With non-SCC DFTB (tight binding), we obtain for fluorite-type silicon(IV) oxide an energy relative to the Cc structure of 1589 meV/atom.